We ran PBE0 on GeSiO4 (I-4) (-3% biaxial strain in the (001) plane) (remark: doubtful: it includes the strain energy of another functional's geometry) and found that its E_strain is 6.887 meV/atom.
When KNaH2S2 (Pm) (under biaxial strain of -1.5% in the (001) plane) is calculated with r2SCAN meta-GGA, the E_strain is 1.124 meV/atom and the avg. in-plane stress (+ = tension) is -0.628 GPa.